Calculations on the reaction Mo(cht)(CO)2* + H2 → Mo(cht)(CO)(H2)* + CO on AlN(0001), with NH2 on three in four of the top Al atoms and NH3 on the rest, carrying the product of Mo(cht)(CO)3 → Mo(cht)(CO)2* + CO (1.00 nm² supercell) with r²SCAN+rVV10 (remark: the polar slab has an unscreened field) yield a length of the new Mo-H bond in the product of 1.82 Å.

Calculations on the reaction Mo(NtBu)2(NMe2)* + H2 → MoH(NtBu)2* + HNMe2 on β-Si3N4(0001) with 6.0 OH and 6.0 NH per nm², carrying the product of O-H* + Mo(NtBu)2(NMe2)2 → O-Mo(NtBu)2(NMe2)* + HNMe2 (1.50 nm² supercell) with r²SCAN+rVV10 (remark: the precursor's own reaction is doubtful; the reference surface relaxed to a lower form; the slab has a lower form) yield a length of the new Mo-H bond in the product of 1.71 Å.

With r²SCAN+rVV10, we obtain for the reaction Mo(NMe2)3* + H2 → MoH(NMe2)2* + HNMe2 on amorphous WO3 with 4.1 OH per nm² (a model of tungsten's native oxide), carrying the product of O-H* + Mo(NMe2)4 → O-Mo(NMe2)3* + HNMe2 (1.46 nm² supercell) (remark: one patch of a glass that a learned potential made; the precursor's own reaction is doubtful) a length of the new Mo-H bond in the product of 1.70 Å.